Simulation summary

Q: What does DFT-PBEsol give for Ni3Zn3GaSb (No. 38) (pressurized to 12 GPa)?
A: The electronic density of states near the Fermi level (within about 0.2 eV) is 0.369 states/eV per atom.